{"formula": "diamond-cubic Ge", "sg": "Fd-3m", "case": "B on Ge's site next to interstitial O, at the measured lattice, charge -1, atom: Ge with 1 O at 1.79 Å and 3 Ge at 2.43 Å, 1.8 Å from the defect", "xc": "DFT-r2SCAN", "net Bader charge on Ge in the ground state [e]": 0.56, "change in Ge Bader charge relative to the perfect crystal [e]": 0.56}